At the DFT-r2SCAN level, InP (F-43m) (in biaxial tension in (111), equal strains in the plane, free along its normal) shows a distance between the In-P neighbours that the load stretches most (at 0% biaxial strain) of 2.558 Å, a distance between the In-P neighbours that the load stretches most (at 0.8% biaxial strain) of 2.570 Å, a distance between the In-P neighbours that the load stretches most (at 2% biaxial strain) of 2.589 Å, a distance between the In-P neighbours that the load stretches most (at 4% biaxial strain) of 2.623 Å, a distance between the In-P neighbours that the load stretches most (at 6% biaxial strain) of 2.661 Å and a distance between the In-P neighbours that the load stretches most (at 8% biaxial strain) of 2.700 Å.

At the DFT-r2SCAN level, a Ga atom (bonded to 4 O; to 5 O without the defect; 2.37 Å from the defect) at an O vacancy holding one H (charge +1; as H on metal; the missing O was bonded to 1 In, 2 Ga and 1 Zn; nearest metals Zn at 1.9 Å, In at 2.0 Å, Ga at 2.4 Å, Ga at 2.9 Å and Ga at 3.2 Å) in a-InGaZnO (In:Ga:Zn = 1:2:1) (remark: such values missed their lab check; a learned potential made the glass; includes a lasting rearrangement of the glass) shows a quadrupole coupling C_Q of ⁷¹Ga of 23.8 MHz and a field-gradient asymmetry η of 0.44.

According to optB88-vdW//rev-vdW-DF2, the reaction IrCp(CO)* → Ir(CO)* + (Cp)* on Al/Ir-terminated IrAl(110) (remark: the same calculation in rev-vdW-DF2 missed its lab check) has an activation barrier from the adsorbed reactant of 0.90 eV.

At the r²SCAN with semicore states level, an O atom (bonded to 3 In and 1 Zn at 2.09 to 2.21 Å) in a-InGaZnO (In:Ga:Zn = 10:1:1) (defect-free, quenched sample 1) (remark: such values missed their lab check; a learned potential made the glass) shows a quadrupole coupling C_Q of ¹⁷O of 2.16 MHz.